First-principles data

SrCa6Mg2 (P4/mmm), Cd_{Ca} defect (site 2 of 3), 1 in 24 by r2SCAN → lattice constant a 5.232 Å, lattice constant c 13.18 Å, mean distance from the doped site to its 12 nearest neighbours 3.751 Å, change in volume per atom -2.354 %
MgNb17C9 (Cm) by r2SCAN → lattice constant a 11.27 Å, lattice constant b 9.419 Å, lattice constant c 7.373 Å
Ti2MoFe (P4/mmm) by PBEsol → lattice constant a 3.006 Å, lattice constant c 6.150 Å, density 7.395 g/cm³, mean distance to the nearest neighbour 2.598 Å, shortest distance between two atoms 2.572 Å
ZrRh2, (100) film, about 11 Å thick by PBEsol → lattice constant a 4.044 Å, lattice constant b 8.419 Å, mean distance to the nearest neighbour 2.645 Å, height between the outermost atoms 9.753 Å
La3Al2O7 (I4/mmm), Ce_{La} defect (9-fold site), 1 in 12 by PBEsol → lattice constant a 3.754 Å, lattice constant c 20.03 Å, mean distance from the doped site to its 9 nearest neighbours 2.619 Å, change in volume per atom -0.245 %
MnTiVSe4 (P1), Zr substituting for Ti, 1 in 4 by HSE06 → lattice constant a 7.171 Å, lattice constant b 7.354 Å, lattice constant c 7.360 Å, mean distance from the doped site to its 6 nearest neighbours 2.682 Å, change in volume per atom 1.808 %
VZn2Ga (P4/mmm) by r2SCAN → lattice constant a 3.755 Å, lattice constant c 3.883 Å, density 7.626 g/cm³, mean distance to the nearest neighbour 2.655 Å, mean distance from Zn to its 12 nearest neighbours 2.686 Å
Fe2CoAl4 (I4/mmm), Ni_{Al} defect, 1 in 16 by r2SCAN → lattice constant a 5.609 Å, lattice constant c 5.657 Å, mean distance from the doped site to its 6 nearest neighbours 2.425 Å, change in volume per atom -0.775 %
AgNCO (P2_1/m), Mg_{Ag} defect, 1 in 8 by r2SCAN+D3(BJ) → lattice constant a 3.525 Å, lattice constant b 6.108 Å, lattice constant c 5.705 Å, mean distance from the doped site to its 2 nearest neighbours 2.134 Å, change in volume per atom -3.251 %
Ta2Nb2MoP5 (P-6m2) by r2SCAN → lattice constant a 3.308 Å, lattice constant c 16.45 Å
PbVAsO6 (P312) by HSE06 → lattice constant a 4.947 Å, lattice constant c 5.410 Å, density 6.213 g/cm³, mean distance to the nearest neighbour 1.911 Å, shortest distance between two atoms 1.826 Å
LiInSe2 (I4_1/amd), Sb_{Se} defect, 1 in 16 by r2SCAN → lattice constant a 5.645 Å, lattice constant c 11.24 Å, mean distance from the doped site to its 6 nearest neighbours 2.976 Å, change in volume per atom 1.627 %
HfNi6Zn (P-6m2) by r2SCAN → lattice constant a 5.164 Å, lattice constant c 4.114 Å, density 10.42 g/cm³, mean distance to the nearest neighbour 2.493 Å, mean distance from Ni to its 12 nearest neighbours 2.557 Å
IrRu8 (I4/mmm) by PBEsol → lattice constant a 8.009 Å, lattice constant c 3.773 Å, density 13.73 g/cm³, mean distance to the nearest neighbour 2.657 Å, mean distance from Ru to its 12 nearest neighbours 2.668 Å
CuIn2PSe2 (I-4m2), Zn_{Cu} defect, 1 in 5 by r2SCAN → lattice constant a 4.181 Å, lattice constant c 17.46 Å, mean distance from the doped site to its 4 nearest neighbours 2.482 Å, change in volume per atom 1.851 %
ZnAl2O4 spinel, Se_{Zn} defect, 12.5% Se by HSE06 → lattice constant a 8.131 Å, mean distance from the doped site to its 4 nearest neighbours 2.142 Å, change in volume per atom 1.862 %